Calculated properties

- Mo2AsP [Pmc21]: HSE theoretical band gap 0.0 eV
- CsK2Cl3 [P-3m1]: HISS+SOC theoretical band gap 6.9 eV
- CdAg [No. 141]: r²SCAN basal-plane resistivity due to electron-phonon scattering at 300 K 4.189 micro-ohm cm, phonon resistivity ρ<sub>ph</sub> parallel to c at T = 300 K 4.868 micro-ohm cm, λ 0.297, 300 K electron mean free path 22.11 nm [experimental value: CdAg (Pm-3m): resistivity 6.6 μΩ cm (298 K)]
- LaCo<sub>2</sub>SiGe [No. 107]: DFT-LDA electronic DOS in a window of about ±0.4 eV centered on the Fermi energy 0.839 states/eV per atom
- AgLaZnIn2 [I4mm]: WC heat of formation -0.4 eV/atom
- Cd3Zn3S2Te4 [Cm]: MACE-MPA-0 (machine-learned potential) atomic volume 30 Å3/atom
- Al<sub>5</sub>Ni [No. 123]: EAM (force field) C<sub>44</sub> 36.43 GPa, Hill-averaged Poisson ratio 0.330, speed of sound (longitudinal, polycrystalline) 6.002 km/s, transverse acoustic velocity v<sub>T</sub> in polycrystalline form 3.024 km/s, Debye temperature Θ<sub>D</sub> from the average sound velocity 402.5 K
- SrPdCu<sub>4</sub> [No. 216]: GGA-PBEsol electronic DOS in a window of about ±0.2 eV centered on the Fermi energy 0.226 states/eV per atom, G<sub>H</sub> 36.15 GPa, polycrystalline Young's modulus (Hill) 97.33 GPa, C<sub>11</sub> 149.6 GPa, C<sub>12</sub> 83.60 GPa, C<sub>44</sub> 38.40 GPa
- WMo<sub>2</sub>S<sub>4</sub>Te<sub>2</sub> [No. 8], uniaxial ε_[010] = +2%, ε<sub>⊥</sub> = 0: rVV10 lowest zone-center optical phonon frequency (negative if imaginary) 83.34 1/cm
- Sc8Zr2ZnHg [I4/mmm]: HSE lowest zone-center optical phonon frequency (negative if imaginary) 60.85 1/cm
- CdMgPt<sub>2</sub>Al [No. 119]: HSE heat of formation -0.7 eV/atom
- Pd2Si3 [P63/mmc], +1.2% uniaxial strain along [0001]: r2SCAN+rVV10 atomic volume 16 Å3/atom
- Mg<sub>2</sub>CuGaSe<sub>4</sub> [No. 121], uniaxial ε_[110] = +2.4%, ε<sub>⊥</sub> = 0: GGA-PBEsol theoretical band gap 0.8 eV
- Hg<sub>3</sub>STe<sub>2</sub> [No. 186]: PBE0-1/3 theoretical minimum direct band gap 0.603 eV
- Sn<sub>2</sub>GeSe<sub>3</sub> [No. 156], (11-20)-plane biaxial strain: -0.8%: r²SCAN theoretical minimum direct band gap 0.325 eV
- Ge<sub>7</sub>S<sub>2</sub>Se<sub>2</sub>Te<sub>3</sub> [No. 166]: r²SCAN heat of formation -0.1 eV/atom
- CdHg<sub>2</sub>BeTe<sub>4</sub> [No. 82]: HSE theoretical band gap 1.2 eV
- SrCaBi<sub>3</sub> [No. 15]: HSE theoretical band gap 0.0 eV
- BaNbNO<sub>2</sub> [No. 99]: r²SCAN lattice parameter a 4.053 angstrom, c 4.453 angstrom, ρ<sub>calc</sub> 6.272 g cm⁻³, average nearest-neighbor distance ⟨d<sub>NN</sub>⟩ 2.105 angstrom
- TaNbCN [No. 164]: GAM heat of formation 0.0 eV/atom
- ordered Mg<sub>0.6</sub>Zn<sub>0.4</sub>Se [No. 119], +2% [110] uniaxial strain: optB88-vdW E(ε) − E(0) 1.148 meV per atom, uniaxial stress σ (positive in tension) 0.711 GPa
- Pd<sub>5</sub>Ag<sub>2</sub>Cu [No. 139]: SevenNet-0 (machine-learned potential) B<sub>0</sub> 133 GPa
- ScNbRuFe [No. 216]: GGA-PBEsol B<sub>0</sub> 200 GPa
- Mg<sub>3</sub>Sc<sub>4</sub>Hf [No. 123]: PET-OMat-S (machine-learned potential) heat of formation 0.0 eV/atom
- Ti<sub>3</sub>IrRhIn<sub>3</sub> [No. 174]: r2SCAN+SOC (remark: doubtful: the average over energy may be far from the value at the Fermi level itself, and can even change the other way) electronic DOS in a window of about ±0.2 eV centered on the Fermi energy 0.394 states/eV per atom
- Ti<sub>3</sub>Ir<sub>2</sub>Si<sub>3</sub> [No. 189]: v2-sregTM electronic DOS in a window of about ±0.2 eV centered on the Fermi energy 0.683 states/eV per atom
- Sr<sub>2</sub>MnZnO<sub>2</sub>Se<sub>2</sub> [No. 8]: LDA+U largest local spin magnetic moment μ<sub>spin</sub> 4.389 μ_B
- CoNiZn<sub>2</sub> [No. 123]: SOGGA atomic volume 11 Å3/atom
- Hf<sub>2</sub>GeC [No. 123]: GGA-PBEsol transverse acoustic velocity v<sub>T</sub> in polycrystalline form 2.982 km/s, Debye temperature Θ<sub>D</sub> from the average sound velocity 392.4 K
- Ni<sub>2</sub>Co<sub>3</sub>Pd [No. 187], (11-20)-plane biaxial strain: -1.5%: r²SCAN total magnetic moment per atom 1.3 Bohr magnetons per atom
- ordered Ga<sub>0.2</sub>Al<sub>0.8</sub>Sb [No. 82]: r²SCAN (remark: doubtful) electron effective mass m* 0.29 m₀
- B19 TiAu [No. 51], (100)-plane biaxial strain: -2%: r²SCAN (remark: without LO-TO splitting) highest optical phonon frequency at Γ 227 1/cm